With r²SCAN, we obtain for Na3Li3H4At2 in #21 an average bond length from Li to its 2 closest atoms of 2.041 Å.